| compound | system | functional | remark | per-cell infrared absorption intensity for light polarized normal to the surface [km/mol] |
|---|---|---|---|---|
| a-SiO2 with 4.1 surface OH sites per nm² | band of the bend of OH bonded to Si (the 2nd highest in wavenumber of 3 such; one mode per cell) at the reacting site before the step O-H* + SiMe3(NC4H8) → O-SiMe2(NC4H8)* + CH4, cell covering 1.5 square nanometres | r2SCAN+rVV10 | not checked against measurements; one small patch, and a learned potential made the glass | 13 |